r²SCAN run on As3 Ca3 Ni2 (Cmcm, no. 63) finished: electric field gradient Vzz at Ni = 2.90 ×10²¹ V/m², quadrupole asymmetry parameter for nickel = 0.71, abs(CQ) for Ni = 11.4 MHz, highest Ni NQR frequency = 6.14 MHz
r2SCAN+U run on B2 Ba2 Fe1 O6 (P-1, no. 2) finished: electric field gradient Vzz at B = 2.62 ×10²¹ V/m², quadrupole asymmetry parameter for boron = 0.10, abs(CQ) for B = 2.57 MHz, highest B NQR frequency = 1.29 MHz
r²SCAN run on Co2Sb3Te (Pm) finished: electric field gradient Vzz at Te = 11.6 ×10²¹ V/m², quadrupole asymmetry parameter for tellurium = 0.17
r²SCAN run on Cu5 Ge2 Pd1 (Pbam, no. 55) finished: electric field gradient Vzz at Pd = -6.44 ×10²¹ V/m², quadrupole asymmetry parameter for palladium = 0.25, abs(CQ) for Pd = 103 MHz, highest Pd NQR frequency = 30.4 MHz, electric field gradient Vzz at Ge = 2.32 ×10²¹ V/m², quadrupole asymmetry parameter for germanium = 0.84
r2SCAN+U run on Cu1 Mg1 Mn3 O8 (C2/m, no. 12) finished: electric field gradient Vzz at Cu = -1.96 ×10²¹ V/m², quadrupole asymmetry parameter for copper = 0.75, abs(CQ) for Cu = 10.5 MHz, highest Cu NQR frequency = 5.70 MHz, electric field gradient Vzz at Mg = -1.45 ×10²¹ V/m², quadrupole asymmetry parameter for magnesium = 0.04
r2SCAN+U run on F6 Rb2 U1 (Cmcm, no. 63) finished: electric field gradient Vzz at Rb = -0.96 ×10²¹ V/m², quadrupole asymmetry parameter for rubidium = 0.22, abs(CQ) for Rb = 3.10 MHz, highest Rb NQR frequency = 1.56 MHz
r²SCAN run on Ga3 Mn1 Ti4 (Pmm2, no. 25) finished: electric field gradient Vzz at Mn = 1.72 ×10²¹ V/m², quadrupole asymmetry parameter for manganese = 0.19, abs(CQ) for Mn = 13.7 MHz, highest Mn NQR frequency = 4.08 MHz
r²SCAN run on As3 Mn4 Rh2 (Amm2, no. 38) finished: electric field gradient Vzz at Rh = -1.85 ×10²¹ V/m², quadrupole asymmetry parameter for rhodium = 0.86
r²SCAN run on Al1 Sn2 Y2 (P4/mbm, no. 127) finished: electric field gradient Vzz at Y = 3.77 ×10²¹ V/m², quadrupole asymmetry parameter for yttrium = 0.75, electric field gradient Vzz at Al = -0.93 ×10²¹ V/m², quadrupole asymmetry parameter for aluminum = 0.00, abs(CQ) for Al = 3.30 MHz, highest Al NQR frequency = 0.990 MHz
r2SCAN+rVV10 run on K1 Sb2 (C2/m, no. 12) finished: electric field gradient Vzz at K = -1.51 ×10²¹ V/m², quadrupole asymmetry parameter for potassium = 0.20, abs(CQ) for K = 2.21 MHz, highest K NQR frequency = 1.11 MHz
r2SCAN+rVV10 run on In2TeSe4 (I4/m) finished: electric field gradient Vzz at Se = -8.89 ×10²¹ V/m², quadrupole asymmetry parameter for selenium = 0.04
r2SCAN+U run on Ba1 Cu1 F7 Fe1 (Cc, no. 9) finished: electric field gradient Vzz at Ba = -7.39 ×10²¹ V/m², quadrupole asymmetry parameter for barium = 0.35, abs(CQ) for Ba = 42.2 MHz, highest Ba NQR frequency = 21.5 MHz, electric field gradient Vzz at Cu = 27.1 ×10²¹ V/m², quadrupole asymmetry parameter for copper = 0.29
r²SCAN run on Cu1 Pt2 Sc1 Sr1 (I-4m2, no. 119) finished: electric field gradient Vzz at Sr = 5.53 ×10²¹ V/m², quadrupole asymmetry parameter for strontium = 0.00, abs(CQ) for Sr = 40.8 MHz, highest Sr NQR frequency = 6.80 MHz, electric field gradient Vzz at Sc = 2.01 ×10²¹ V/m², quadrupole asymmetry parameter for scandium = 0.00
r²SCAN run on Cu6 Ge2 Y1 (P4/mmm, no. 123) finished: electric field gradient Vzz at Y = 0.60 ×10²¹ V/m², quadrupole asymmetry parameter for yttrium = 0.00, electric field gradient Vzz at Ge = 8.10 ×10²¹ V/m², quadrupole asymmetry parameter for germanium = 0.00, abs(CQ) for Ge = 38.4 MHz, highest Ge NQR frequency = 6.39 MHz
r²SCAN run on Ag6 S2 Se1 (C2/m, no. 12) finished: electric field gradient Vzz at Se = -22.2 ×10²¹ V/m², quadrupole asymmetry parameter for selenium = 0.51, electric field gradient Vzz at S = 4.98 ×10²¹ V/m², quadrupole asymmetry parameter for sulfur = 0.91, abs(CQ) for S = 8.35 MHz, highest S NQR frequency = 4.71 MHz
r²SCAN run on Ag3 F12 Sb1 (P-1, no. 2) finished: electric field gradient Vzz at Sb = -5.61 ×10²¹ V/m², quadrupole asymmetry parameter for antimony = 0.53, abs(CQ) for Sb = 73.7 MHz, highest Sb NQR frequency = 21.1 MHz
r²SCAN run on Ca6 H1 N1 Sn2 (Fm-3m, no. 225) finished: electric field gradient Vzz at H = 0.00 ×10²¹ V/m²
r2SCAN+rVV10 run on C8H6Cd2I4N4 (P21/c, no. 14) finished: electric field gradient Vzz at Cd = -2.22 ×10²¹ V/m², quadrupole asymmetry parameter for cadmium = 0.50
r2SCAN+rVV10 run on Bi1 Br11 (P-1, no. 2) finished: electric field gradient Vzz at Bi = 34.4 ×10²¹ V/m², quadrupole asymmetry parameter for bismuth = 0.77, abs(CQ) for Bi = 351 MHz, highest Bi NQR frequency = 55.5 MHz
r²SCAN run on In1 Mg2 Nb1 Rh4 (P4/mmm, no. 123) finished: electric field gradient Vzz at Nb = 1.02 ×10²¹ V/m², quadrupole asymmetry parameter for niobium = 0.00, abs(CQ) for Nb = 7.87 MHz, highest Nb NQR frequency = 1.31 MHz, electric field gradient Vzz at Rh = -4.15 ×10²¹ V/m², quadrupole asymmetry parameter for rhodium = 0.97
r2SCAN+rVV10 run on Np3 Rb3 S8 U1 (R-3m, no. 166) finished: electric field gradient Vzz at Rb = -5.37 ×10²¹ V/m², quadrupole asymmetry parameter for rubidium = 0.39, abs(CQ) for Rb = 17.3 MHz, highest Rb NQR frequency = 8.89 MHz
r²SCAN run on Al2 La2 Pd1 Pt1 (Pmc21, no. 26) finished: electric field gradient Vzz at Pd = 16.3 ×10²¹ V/m², quadrupole asymmetry parameter for palladium = 0.03, abs(CQ) for Pd = 260 MHz, highest Pd NQR frequency = 78.0 MHz
r²SCAN run on La2FeGa2Ge4 (I4/mmm) finished: electric field gradient Vzz at La = -0.55 ×10²¹ V/m², quadrupole asymmetry parameter for lanthanum = 0.28, abs(CQ) for La = 2.73 MHz, highest La NQR frequency = 0.581 MHz, electric field gradient Vzz at Fe = 2.90 ×10²¹ V/m², quadrupole asymmetry parameter for iron = 0.25
r²SCAN run on F1 O4 Sb3 (P21/c, no. 14) finished: electric field gradient Vzz at F = 8.48 ×10²¹ V/m², quadrupole asymmetry parameter for fluorine = 0.27